First-principles data

Crystal; Symmetry; Case; Method; Remark; Result
reaction Rh(cod)(Cp)* → Rh(cyclo[CCHCHCHCH])(cod)* + H* on Rh(211) precovered with 11.2 H per nm²; -; 1.78 nm² cell, cod: 1,5-cyclooctadiene; rev-vdW-DF2; "this method missed its lab check on clean surfaces' barriers; an adsorbate's ring lies on the surface, and has nearly left its metal"; forward barrier E_a,fwd, referenced to the adsorbed reactant 1.15 eV
wurtzite AlN; P63mc; Be on Al's site next to Ge on Al's site, charge +1, spin 1/2, about C1 symmetry, nucleus: Al with 4 N at 1.86 to 1.90 Å, 1.88 Å from the atom with the most spin; r2SCAN on HSE06 geometries; -; "quadrupole coupling constant C_Q(²⁷Al) -3.84 MHz; Voronoi spin population of the atom -0.002 electrons"
loss of H⁺ and 2 H2O from [Ba(C3H2O4)(H2O)8] to form [Ba(C3H2O4)(OH)(H2O)5]⁻ in water; -; ligand, in any protonation state: malonate; ωB97M-V/SMD//B3LYP-D4 with no outer waters and a literature proton hydration energy; "this method missed its lab check; the method's mean absolute error on like measurements is 4.1 log units"; "pK_a at 25 °C 15.5; standard molar Gibbs energy of reaction at 25 °C 88.4 kJ/mol"
FE PbZr0.5Ti0.5O3 (tetragonal, P4mm, (001) orientation) contacted on both sides by TiN(001) electrodes shorted together; -; 16 cation planes thick, ending in (Zr,Ti)O2 below and PbO above, ordered alloy, rock-salt TiN strained to fit the film, abrupt single-domain model, at the top electrode; PBEsol with a finer k-mesh on r2SCAN+rVV10 geometries; "the same calculation in r2SCAN+rVV10 missed its lab check; the electrode is strained by up to 5.5%; sensitive to spin; a band edge may be pinned at the Fermi level; carriers spilled into the film in r2SCAN+rVV10, so barriers and fields reflect a pinned band edge, not the interface; electrons in the film probably pin an interface's barrier; includes any change in the interface's bonding"; Δφ_Bn on switching P from pointing toward the electrode to pointing away from it -0.15 eV
gaseous Zr(NH2)2(NMe2); -; name: diamido(dimethylamido)zirconium; binary-encounter-Bethe (BEB) theory on G0W0 levels//ωB97X-D3(BJ); not checked against measurements; "total electron-impact ionization cross section at 8 eV 0.748 Å²; total electron-impact ionization cross section at 10 eV 1.69 Å²; total electron-impact ionization cross section at 12 eV 3.06 Å²; total electron-impact ionization cross section at 15 eV 5.43 Å²; total electron-impact ionization cross section at 20 eV 9.78 Å²; total electron-impact ionization cross section at 30 eV 15.5 Å²"
amorphous gallium zinc oxide with an atomic Ga:Zn ratio of 1:2; -; "Ga atom (bonded to 4 O; 3.76 Å from the defect) at interstitial H (charge -1; as a hydroxyl; nearest metals Zn at 2.4 Å, Zn at 2.4 Å, Zn at 2.7 Å, Zn at 2.9 Å and Ga at 3.3 Å)"; r2SCAN; "such values missed their lab check; a learned potential made the glass; metals trap two of the electrons, and in HSE06 such forms are almost never as stable as charge +1; includes a lasting rearrangement of the glass"; "⁷¹Ga quadrupolar coupling constant C_Q 9.3 MHz; quadrupolar asymmetry 0.20"
O-deficient orthorhombic Pca2_1 ZrO2 with uncompensated vacancies on 3.12% of the O sites; -; clamped to the polar phase's (001) plane at +2% biaxial strain, in its own lowest orientation, Zr32O62 cell; PBEsol; not checked against measurements; "pseudocubic short-axis length 4.979 angstrom; middle pseudocubic lattice parameter 5.153 angstrom; longest cell edge in the pseudocubic setting 5.359 angstrom"
bare CoSi2(111) slab whose topmost trilayer is Si–Co–Si; -; "I atom (bonded to Hf, and to Co and Si of the surface; one of 2 alike) of intact adsorbed HfI4, coverage 0.91 per nm²"; r2SCAN ΔSCF on r2SCAN+rVV10 geometries; "its lab check passed, but had no case like this; at best metastable, as a reacted form is lower"; I 3d5/2 core-level binding energy relative to E_F (calibrated against one experimental peak) 619.78 eV
the aqueous cleavage of the Si-Sb bond of Si(OH)3-SbH2 (a cluster model of antimony-doped silicon) by water; -; 3 further explicit waters, in pure water, associative path; ωB97M-V/SMD//B3LYP-D4; this method missed its lab check; Gibbs free energy change from the separated reactants to the product complex at 25 °C -69.8 kJ/mol
gas-phase reaction W(O)Me4 → W(O)Me3 + Me; -; -; a collision-limit estimate on r2SCAN-D4//PBE0-D3(BJ); not checked against measurements; "log10 of the upper-bound first-order rate constant (s⁻¹) in the high-pressure limit at 200 °C -0.4; log10 of the upper-bound first-order rate constant (s⁻¹) in the high-pressure limit at 300 °C 2.9; log10 of the upper-bound first-order rate constant (s⁻¹) in the high-pressure limit at 400 °C 5.3"
cyclo[CCCH2CHCCCHCH] adsorbed on Ir(100); -; -; rev-vdW-DF2; -; "adsorbate net charge from Bader charge analysis -0.66 e; adsorption-induced work function shift Δφ for a surface area of 1.19 nm² per adsorbate -1.01 eV; highest harmonic wavenumber of the adsorbate 3062 cm^-1"
amorphous In-Ga oxide (In:Ga = 1:5); -; "Ga atom (bonded to 5 O; 2.48 Å from the defect) at interstitial H (charge +1; as a hydroxyl; nearest metals Ga at 2.5 Å, Ga at 2.6 Å, In at 2.8 Å, Ga at 2.8 Å and Ga at 2.8 Å)"; LAK on r2SCAN geometries; "such values missed their lab check; a learned potential made the glass; includes a lasting rearrangement of the glass"; ⁷¹Ga quadrupolar coupling constant C_Q -15.0 MHz
homogeneous gas reaction SiCl(CH3)3 + OH → SiCl(CH2)(CH3)2 + H2O (abstraction route); -; -; ωB97M-V//ωB97X-D3(BJ); -; "Δ_rH(298 K) -63.3 kJ/mol; Δ_rG(100 °C, 1 bar) -71.8 kJ/mol; Δ_rG(200 °C, 1 bar) -74.0 kJ/mol; Δ_rG(300 °C, 1 bar) -76.1 kJ/mol; Δ_rG(400 °C, 1 bar) -78.2 kJ/mol"
H interstitial in an amorphous In-Zn mixed oxide (In:Zn = 2:1 by moles of metal); -; 168-atom sample no. 8, Fermi level at the conduction band minimum, against ½H2; DD-PBE0; "a learned potential made the glass; the activation energy is too high, to judge by measurements; corrected for the glass's own relaxation"; sum of the lowest formation energy and the long-range migration barrier, charge +1 0.07 eV
N-site-doped GaN (P63mc, [Cl]/([Cl]+[N]) = 6.25%, N_Cl = 2.7×10²¹ cm⁻³); -; periodic array of neutral dopants, at the undoped r2SCAN lattice, site symmetry 3m; r2SCAN; "not checked against measurements; the structure may be peculiar to so small a cell"; "avg. NN bond length at the Cl atom 2.408 angstrom; shortest distance from Cl to an atom in its first coordination shell 2.340 angstrom; maximum nearest-neighbor (NN) distance d_max of Cl 2.430 angstrom; displacement Δr of Cl relative to the host lattice site 0.03 angstrom; mean nearest-neighbour distance at the substitution site in the pristine host 1.948 angstrom"
gas-phase conversion of the N,N'-dimethylacetamidinate complex Rh(Me-amd)(CO)2 to RhH(Me-amd)(CH3O)(CO)2 by oxidative addition of CH3OH; -; Me-amd: N,N'-dimethylacetamidinate; PW6B95-D3(BJ)//ωB97X-D3(BJ); "the same calculation in ωB97M-V missed its lab check on transition metals' reaction enthalpies; a species has a lower, rearranged form"; Δ_rH(298 K) 94.0 kJ/mol
amorphous form of Ga2O3; -; "Ga atom (bonded to 4 O; 3.97 Å from the defect) at interstitial H (charge -1; as a hydroxyl; nearest metals Ga at 2.4 Å, Ga at 2.6 Å, Ga at 3.0 Å, Ga at 3.4 Å and Ga at 3.4 Å)"; HSE06 on r2SCAN geometries; "such values missed their lab check; a learned potential made the glass; metals trap two of the electrons; includes a lasting rearrangement of the glass"; ⁷¹Ga quadrupolar coupling constant C_Q -10.0 MHz
aqueous equilibrium [Cd(C6H4O2)(H2O)3] + C6H4O2²⁻ ⇌ [Cd(C6H4O2)2(H2O)2]²⁻ + H2O; -; ligand, in any protonation state: catecholate; ωB97M-V/C-PCM//B3LYP-D4 with no outer waters; the same calculation in ωB97M-V/SMD missed its lab check; log10 K_assoc at T = 25 °C 22.4
O(2×1)/W(110) with threefold-hollow adsorption at θ_O = 0.5; -; "Mo atom (in F5Mo; bonded to 5 F, and to O of the surface) of reacted MoF6 (split into F5Mo (on O and W) and F (on W)), coverage 0.88 per nm²"; r2SCAN ΔSCF on r2SCAN+rVV10 geometries; "not checked against measurements; other products may be lower; less sure for a transition metal in a compound"; "shift in Mo 3d5/2 core ionisation energy (binding energy plus adsorbate-free surface work function) relative to molybdenum attached to 6 F in MoF6 gas -8.10 eV; initial-state Mo 3d5/2 binding energy shift (vs. Mo bound to 6 F in gaseous MoF6, work function of the adsorbate-free surface added) -3.18 eV; final-state (FS) term of the Mo 3d5/2 CLS (ref. Mo bound to 6 F in MoF6 gas, adsorbate-free surface WF added) -4.92 eV"
baddeleyite (ZrO2); -; N–Ta complex (N_O–Ta_Zr), charge -1, at a 4-fold site of O, C1 symmetry, atom: the defect's N, with 1 Ta, 3 Zr and 1 O as neighbours; HSE06 at r2SCAN's lattice; -; largest wavenumber from the one-atom partial Hessian (rest of the lattice frozen) 646 cm^-1
wurtzite AlN with Ca on 16.7% of the cation sites and Si on 16.7% of the cation sites; -; (0001) film at -3% biaxial strain, one quasi-random Al32Ca8Si8N48 cell, lowest unconstrained path found for polarization reversal in 48 formula units; r2SCAN; not checked against measurements; ferroelectric switching energy barrier 68.3 meV per formula unit
bixbyite In2O3; Ia-3; C on O's site next to Ga on In's site, charge +3, spin 1/2, on the In site with 6 O at a mean 2.19 Å, about C1 symmetry, nucleus: In with 5 O at 2.09 to 2.20 Å, with the most spin; r2SCAN on HSE06 geometries; probably depends on the cell's size; "C_Q(¹¹⁵In) 189 MHz; Voronoi spin population of the atom 0.071 electrons"
Zn atom inserted into amorphous ZrSiO4; -; charge +2, mean over cells' lowest sites; r2SCAN; "this method missed its lab check; a learned potential made the glass"; minimum interatomic distance to Zn 1.87 angstrom
α-quartz SiO2(0001) with 9.7 geminal silanols per nm² after 6.3 OH per nm² were exchanged for Cl; -; one impact of a neutral 25 eV Ar atom, incident along the normal, aimed at a point 0.1 Å from the highest Si atom, on a line that passes 1.97 Å from Cl 2.7 Å above the top and 1.32 Å from H 1.7 Å above the top, slab at 0 K, depths below the host's highest atom, negative above it; r2SCAN molecular dynamics; one trajectory, not a mean; depth of the impinging particle after 382.4 fs of simulation time -3.60 angstrom